Computed values

r²SCAN+rVV10 predicts that Tb4Se3 [R-3m, rhombohedral] has an elongation ratio of the Wulff shape of 1.06, a Wulff shape flatness of 1, a ⟨γ⟩_Wulff of 0.81 J/m^2, a 5 nm particle formation energy of -1.571 eV/atom and a sphericity of the Wulff shape of 0.84.
r²SCAN+U gives NdVO3 [P21/m] an E_form of -3.22 eV/atom.